Calculated properties

| formula | symmetry | case | functional | density of states within about 0.4 eV of the Fermi level [states/eV per atom] |
|---|---|---|---|---|
| hexagonal GaIr3Y2 | P63/mmc, #194 | neutral yttrium on the iridium site, simulation box of 36 atoms | r2SCAN+D3(BJ)-ATM+SOC | 0.621 |
| orthorhombic In2RhMg | Cmcm, #63 | - | BEEF-vdW | 0.382 |
| ScCu2Al | Fm-3m | Ti substituting for Sc, 1 in 8 | N12 | 0.379 |
| CaCu4P2 | R-3m | Si substituting for P, 1 in 8 | LDA | 0.220 |